First-principles data

Within hybrid DFT (HSE06), the (010) surface of Ba$_2$AgCu (P2$_1$/m, no. 11) (film thickness 4.6 Å) (remark: doubtful: it includes the strain energy of another functional's geometry) is found to have a surface energy of 0.40 J/m2. Within mBEEF, a neutral Ga-on-Sc antisite defect in Sc$_6$Ga$_2$O (Fm$\bar{3}$m, no. 225) (36-atom supercell) is found to have a density of states within about 0.4 eV of the Fermi energy of 0.930 states/eV per atom.